Computed values

the gas-phase ligand exchange Co(acac)2 + Si2H6 → CoH(acac) + CH3C(O)CHC(CH3)OSiH2SiH3 (acac: acetylacetonate) was studied in transition-state theory with Eckart tunneling on ωB97M-V//ωB97X-D3(BJ) (remark: not checked against measurements), where its log10 of the bimolecular rate constant in cm³/(molecule·s) at 100 °C (high-pressure limit) equals -28.8, its log10 of the bimolecular rate constant in cm³/(molecule·s) at 200 °C (high-pressure limit) equals -24.2, its log10 of the bimolecular rate constant in cm³/(molecule·s) at 300 °C (high-pressure limit) equals -21.9 and its log10 of the bimolecular rate constant in cm³/(molecule·s) at 400 °C (high-pressure limit) equals -20.7. the reaction Ta(NH2)Cp(CO)3* → Ta(NH2)Cp(CO)2* + CO* on N-terminated ε-TaN(10-11) was studied in optB88-vdW//rev-vdW-DF2 (remark: the same calculation in rev-vdW-DF2 missed its lab check; no saddle was found on the path), where its forward barrier on the proposed reaction coordinate, measured from the adsorbed reactant equals 0.14 eV. an O vacancy with one H inside, in amorphous InMgO (cation ratio In:Mg = 5:1) was studied in r²SCAN (remark: a learned potential made the glass; not checked against measurements; the RPA puts such levels lower in energy; only 6 of 12 sites gave a value; leaves out sites that trap nothing; some of its traps are shallow in r2SCAN, and may ionise in a larger cell), where its σ[ε(+1/-1)], site-to-site equals 0.35 eV and its standard deviation over sites of the transition level ε(+1/-1), including any exothermic hop at each charge equals 0.37 eV. Within rev-vdW-DF2, the band of the Sn-H stretch of SnH bonded to three Si (one mode per cell) at the reacting site before the step H* + H* → H2(g) (at neighbouring atoms of two dimers in one row (Si-H and Sn-H)) on Si(001)-(2×1):H surface (slab model with a cell area of 2.4 nm²) (remark: not checked against measurements) is found to have a surface-normal component of the infrared intensity per cell of 42 km/mol. A phosphorus interstitial defect (P(i)) in ordered Mg0.125Zn0.875Se in F-43m (atomically ordered alloy) was studied in DD-RSH-CAM (remark: a lower state may be missing; the guest may have taken a host atom's site; this method missed its lab check), where its transition level ε(3+/+) measured from the VBM equals 0.66 eV and its transition level ε(3+/+) measured down from the CBM equals 2.54 eV. an O vacancy with 2 of its neighboring O swapped for 2 N, near the a-Al2O3/a-InGaZnO4 interface (depth in a-InGaZnO4 = 0.2 Å, relative to interface 1) was studied in HSE (remark: one site in one model; shallow levels aren't counted; involves a charge at which two N have bonded as N2 or its anion; the defect moves or rebonds away from this site; includes a wider rearrangement of the stack; its depth differs with its charge), where its stable charge state at the a-InGaZnO4 VBM equals 6 e and its defect charge state with the Fermi level at the conduction band edge of amorphous InGaZnO4 equals 3 e. Within optB86b-vdW, a bilayer of GaSe-type GaInSe2 (Se-In-Ga-Se from the bottom) on GaSe-type GaInSe2 (Se-Ga-In-Se from the bottom) in AbbA AbbA stacking (sites labeled bottom to top, uppercase for anions and lowercase for cations) (remark: not checked against measurements; sensitive to the choice of valence shells) is found to have an E − E(AbbA BccB) of 77.16 meV per unit cell and an interlayer distance between facing atomic planes of 3.741 Å. Within r²SCAN, the complex formed by strontium on the zirconium site and a fluorine interstitial defect (Sr(Zr)–F(i)) in monoclinic zirconia in P21/c (charge state -3) (remark: such values missed their lab check, which had only other elements) is found to have a Zr 3d EB(defective) − EB(pristine) in the initial-state picture for an atom 2.8 Å from the defect centre of -0.56 eV, a Zr 3d EB(defective) − EB(pristine) in the initial-state picture for an atom 3.2 Å from the defect centre of -0.29 eV and a Zr 3d EB(defective) − EB(pristine) in the initial-state picture for an atom 3.8 Å from the defect centre of -0.41 eV. wurtzite GaN with Zn on 37.5% of the cation sites and Mo on 12.5% of the cation sites (stress-free, one quasi-random Ga24Zn18Mo6N48 cell, lowest unconstrained path found for polarization reversal in 48 formula units) was studied in r2SCAN+rVV10, where its VTS per cation equals 24.26 Å³ and its c/a at the transition state equals 1.638. The complex formed by phosphorus on the silicon site and a hydrogen interstitial defect (P(Si)–H(i)) in ZrSiO4 (zirconium silicate) in I41/amd (charge 0, atom: O with 1 P at 1.63 Å and 2 Zr at 2.13 to 2.19 Å, 1.6 Å from the defect) was studied in r2SCAN ΔSCF (remark: such values missed their lab check), where its O 1s BE shift vs. pristine crystal equals 0.13 eV, its initial-state O 1s binding-energy shift with respect to the pristine crystal equals 0.35 eV and its final-state contribution to the O 1s core-level shift relative to the perfect crystal equals -0.22 eV. Within LAK on r2SCAN geometries, an O atom (bonded to 1 In and 2 Ga; 2.56 Å from the defect) at an O vacancy holding two H (charge 0; as two H on metals; the missing O was bonded to 4 In; nearest metals In at 2.2 Å, In at 2.2 Å, In at 2.3 Å, In at 2.4 Å and Ga at 3.7 Å) in amorphous In-Ga oxide (In:Ga = 2:1) (remark: such values missed their lab check; a learned potential made the glass) is found to have a ¹⁷O quadrupole coupling C_Q (eQV_zz/h) of 4.89 MHz. The complex formed by gallium on the silicon site and a copper interstitial defect (Ga(Si)–Cu(i)) in low quartz (silica) (charge 0, atom: Ga with 4 O at 1.77 to 1.87 Å, part of the defect) was studied in HSE06 ΔSCF on r2SCAN geometries (remark: such values missed their lab check, which had only other elements), where its Ga 2p binding energy minus that of gallium substituting for silicon in charge state -1 equals 1.43 eV. Within r2SCAN+rVV10, an O atom (bonded to C, and to Hf of the surface; one of 2 alike) of intact adsorbed Mo(CO)6 on fluorinated (001) surface of monoclinic HfO2 with a bridging F coverage of 7.6 nm⁻² (adsorbate coverage of 0.95 per nm²) (remark: one of several forms of this termination; the surface is metastable, as it has a lower form) is found to have a d(O–C) of 1.15 Å, an O(adsorbate)-Hf(surface) bond distance of 2.55 Å and a Δz above the uppermost heavy atom of the adsorbate-free surface of 1.2 Å. An ordered monolayer of the aminosilane C15H35NOSi (O-H* + R-SiMe2(NMe2) → O-SiMe2R* + HNMe2, R = 11-hydroxyundecyl) on OH/NH-terminated β-Si3N4(0001) (6.0 and 6.0 nm⁻², respectively) (molecular coverage 2 nm⁻², 1 per periodic cell) was studied in optB88-vdW on rev-vdW-DF2 geometries (remark: not checked against measurements; the uncoated surface has a lower, rebuilt form), where its energy of reaction per attached molecule starting from the unfunctionalised substrate and the gas (negative if downhill) equals -2.09 eV. Within r2SCAN+rVV10, a short-circuited TiN(111)/Al0.86B0.14N(0001)/TiN(111) capacitor with a wurtzite film and Ti-terminated electrodes (8-cation-plane film, zigzag-chain ordered alloy, rock-salt TiN electrodes strained in-plane to match the film, single domain, plane 1 at the interface that P points away from) (remark: not checked against measurements; an interface reacted) is found to have an average cation charge from Bader analysis in cation layer 1 of 2.34 e, an average cation charge from Bader analysis in cation layer 2 of 2.36 e, an average cation charge from Bader analysis in cation layer 3 of 2.36 e, an average cation charge from Bader analysis in cation layer 4 of 2.36 e, an average cation charge from Bader analysis in cation layer 5 of 2.36 e and an average cation charge from Bader analysis in cation layer 6 of 2.36 e. Within r2SCAN ΔSCF, an O atom (bonded to 2 Hf at 2.15 to 2.17 Å and 3 Ti at 2.15 to 2.42 Å; 3.1 Å from the defect's centre; 1.4 Å outside the electrode's outer plane) at interstitial N (1.4 Å outside the electrode's outer plane) in a stack of m-HfO2(001) with TiN(111) top and bottom electrodes (remark: atoms' shifts narrowly missed their lab check; one small model of the interface; the oxide's binding energies are probably too high) is found to have an O 1s XPS peak position in binding energy (EF = 0, calibrated to one measured peak) of 531.80 eV.